First-principles data

HISS predicts that the (010) surface of YIrGe (Pnma) (6.4 Å film) has a theoretical E_gap of 0.00 eV.